Rb2LiAlAs2 in Cmce, orthorhombic
functional: HSE06+D3
formation energy: -0.77 eV/atom

Ta4C3Sb2 in P-3m1
functional: r2SCAN+rVV10
formation energy: -0.49 eV/atom